Calculated properties

[r²SCAN] AuAs2Te [P2/m]: zz component of the Au electric-field-gradient tensor in its principal axis system = 6.41 ×10²¹ V/m², η of the EFG at Au = 0.50, magnitude of the Au quadrupole coupling constant = 84.7 MHz, highest NQR transition frequency for Au = 44.1 MHz
[r²SCAN] Zr4AuAs [P4/mcc]: zz component of the Au electric-field-gradient tensor in its principal axis system = 11.6 ×10²¹ V/m², η of the EFG at Au = 0.00
[r²SCAN] PdAuZn [I4mm]: zz component of the Au electric-field-gradient tensor in its principal axis system = -3.11 ×10²¹ V/m², η of the EFG at Au = 0.00
[r²SCAN] Ta2MoIr [P4/mmm]: zz component of the Ta electric-field-gradient tensor in its principal axis system = -3.40 ×10²¹ V/m², η of the EFG at Ta = 0.04, magnitude of the Ta quadrupole coupling constant = 261 MHz, highest NQR transition frequency for Ta = 55.9 MHz
[r²SCAN] La5Zn2Ge [I4/mcm]: zz component of the Zn electric-field-gradient tensor in its principal axis system = 2.51 ×10²¹ V/m², η of the EFG at Zn = 0.68, magnitude of the Zn quadrupole coupling constant = 7.40 MHz, highest NQR transition frequency for Zn = 2.06 MHz
[r²SCAN] BaLa2Zn [P4/mmm]: zz component of the Zn electric-field-gradient tensor in its principal axis system = 0.49 ×10²¹ V/m², η of the EFG at Zn = 0.00, magnitude of the Zn quadrupole coupling constant = 1.46 MHz, highest NQR transition frequency for Zn = 0.438 MHz
[r²SCAN] HgBeSe2 [I-42d]: zz component of the Hg electric-field-gradient tensor in its principal axis system = 11.3 ×10²¹ V/m², η of the EFG at Hg = 0.00, magnitude of the Hg quadrupole coupling constant = 106 MHz, highest NQR transition frequency for Hg = 52.9 MHz
[r²SCAN] BaIrPd2In4 [R-3m]: zz component of the Ir electric-field-gradient tensor in its principal axis system = -2.02 ×10²¹ V/m², η of the EFG at Ir = 0.00